DFT results

Calculations on a surface O atom (bonded to Ga, Zn and In, and to Ru of the adsorbate; 2.0 Å below the adsorbate-free surface's top heavy atom) beside intact adsorbed RuO4 on bare amorphous InGaZnO4 (coverage 0.86 per nm²) with r2SCAN ΔSCF on r2SCAN+rVV10 geometries (remark: its lab check passed, but had no case like this; one small patch, and a learned potential made the glass) yield an O 1s binding energy (referenced to the vacuum level of the adsorbate-free surface, calibrated to one measured line) of 536.21 eV, an O 1s chemical shift referenced to the substrate's own O 1s line of 0.18 eV, an O 1s BE shift from the substrate line (initial-state part only) of 0.37 eV and a final-state (screening) contribution to the O 1s binding energy shift from the substrate line of -0.19 eV.
With r²SCAN, we obtain for heavily thallium-doped SiGe (F-43m, 1.5×10²¹ dopant atoms/cm³ on 6.25% of the germanium sites) (ordered alloy, periodically repeated neutral dopants, lattice constants fixed at the undoped r2SCAN values) (remark: not checked against measurements) an average linear lattice strain if the cell were allowed to relax of 0.548 %, a linear lattice strain per unit dopant concentration of 3.74 Å³ and a theoretical change in Eg due only to the lattice strain from the dopants of 0.025 eV.
Calculations on the reaction Si-C + HF → Si-F + H-C of one molecule with one Si-C bond in amorphous Si42C10O64 cell representing H-free SiOC with 9 at.% C (mean from a sample of 3 typical bonds) with r2SCAN+rVV10 (remark: barely checked against measurements; the glass is a bond-switching model; probably about 0.2 eV too low, to judge by coupled cluster on molecules) yield an energy of the transition state with respect to the separated reactants (free molecule and glass) of 1.95 eV and an Ea (from the molecule's lowest state next to the bond) of 2.19 eV.
Calculations on 6-atom Au cluster on the clean buckled-dimer Ge(100)-p(2×2) surface (most stable three-dimensional or standing geometry) with r2SCAN+rVV10 yield a r_min(Au-Au) within the cluster of 2.66 Å, a min. distance to a surface germanium atom of 2.37 Å, a cluster charge by Bader (QTAIM) partitioning of -1.17 e, a Hirshfeld-partitioned net spin moment on the supported cluster of 0.0 μ_B and a cluster–substrate binding energy excluding the relaxation of the detached cluster (positive = bound) of 9.78 eV.
With rev-vdW-DF2, we obtain for the reaction RuCl3* → RuCl2* + Cl* on Al-terminated RuAl(100) (remark: this method puts whole depositions too far uphill; a bond is so stretched that an adsorbate may be little more than its pieces) a ΔrE for separately adsorbed species of -0.58 eV.
With GGA-PBEsol, we obtain for ZrO2:In,Ta (12.5 and 12.5 cat%, respectively) in the monoclinic P21/c phase (fully relaxed, single Zr24In4Ta4O64 SQS) (remark: not checked against measurements) a theoretical band gap (counting any defect levels) of 3.28 eV.
Calculations on Si at the Al(111)/TiN(111) coincidence interface with Ti-terminated TiN (areal solute density 1/0.90 nm⁻², commensurate 13:12 surface cells, θ = 16.1°, ε(TiN) = -1.7%, -1.7%) with r²SCAN (remark: this method missed its lab check; an idealized interface, with no sites tried inside the TiN; the fracture surfaces are metastable; the conductor would break within itself first) yield a Rice-Wang embrittlement energy per solute atom, signed negative for embrittlers and positive for cohesion enhancers, solute ending up on the Al fracture surface of 0.38 eV and a W_sep(segregated) − W_sep(clean), solute on the Al free surface of 0.07 J/m2.
Calculations on the reaction O-H* + Ru(tmm)(CO)3 → O-Ru(CO)3(tmm·H)* (Ru(tmm)(CO)3 = tricarbonyl(trimethylenemethane)ruthenium) at a full inhibitor layer of aniline (bound by aniline + OH* → C6H6N* + H2O; 4.2 per nm²), less one molecule per cell, on a-HfO2 (6.7 OH/nm²) (1.19 nm² periodic slab, gas held at 10 Pa) with transition-state theory on ωB97M-V//r2SCAN+rVV10 (remark: not checked against measurements; one patch of a glass that a learned potential made; the product can fall back, so it assumes a further step that takes 1 s; with estimated vibrations) yield a log10 of the site-normalised net rate (s⁻¹) at 150 °C, parallel reactions not considered of -31.2, a log10 of the site-normalised net rate (s⁻¹) at 250 °C, parallel reactions not considered of -25.6 and a log10 of the site-normalised net rate (s⁻¹) at 350 °C, parallel reactions not considered of -22.4.
With r2SCAN+rVV10, we obtain for tBuOH adsorbed on amorphous SiO2 with 4.1 OH per nm² (non-dissociative adsorption, θ = 0.69 nm⁻²) (remark: one small patch, and a learned potential made the glass; the surface is metastable, as it has a lower form) a Bader net charge on the adsorbed molecule or its fragments of 0.07 e and a vacuum level shift ΔE_vac due to adsorption of 0.12 eV.
With r2SCAN + Boltzmann transport, we obtain for B2 MgAg (Pm-3m) (remark: this method missed its lab check) a phonon-limited electrical resistivity at 295 K of 3.67 uOhm cm, a phonon-limited electrical resistivity at 373 K of 4.69 uOhm cm and a phonon-limited electrical resistivity at 673 K of 8.61 uOhm cm.
Calculations on CHCCHC(C)CHC* → CCHC(C)CHC* + CH* on Ru(10-11) with harmonic transition-state theory on r2SCAN+rVV10//rev-vdW-DF2 (remark: the same calculation in rev-vdW-DF2 missed its lab check on barriers) yield a log₁₀ of the forward rate constant kf (s⁻¹) at 200 °C of 6.4, a log₁₀ of the forward rate constant kf (s⁻¹) at 300 °C of 7.5, a log₁₀ of the forward rate constant kf (s⁻¹) at 400 °C of 8.3 and a 300 °C reverse rate constant per site at unit coverages, log10(k/s⁻¹) of -2.4.
With RPBE + harmonic transition-state theory on rescaled r2SCAN geometries and vibrations, we obtain for C hopping between interstitial positions in AuAl2 (purple plague) (Fm-3m) (p(CH4) = p(H2) = 1 bar, assuming a dilute solution and no compound formation) (remark: not checked against measurements) a log₁₀[Φ/(atoms m⁻¹ s⁻¹)] at 100 °C of -37.7, a log₁₀[Φ/(atoms m⁻¹ s⁻¹)] at 400 °C of -8.1 and a log₁₀[Φ/(atoms m⁻¹ s⁻¹)] at 800 °C of 5.9.